{"compound": "Cu4Ge2Te3Se3", "space_group": "P1", "method": "r²SCAN", "average distance between Te and its 4 nearest neighbours [Å]": 2.602}